DFT results

Calculations on the isolated neutral Mg–Se diatomic system (lowest electronic state found, head-on collision, by centre-of-mass energy) with scalar-relativistic ωB97M-V (remark: not checked against measurements) yield a distance of closest approach (at 1000 eV) of 0.4678 Å and a distance of closest approach (at 3000 eV) of 0.3088 Å.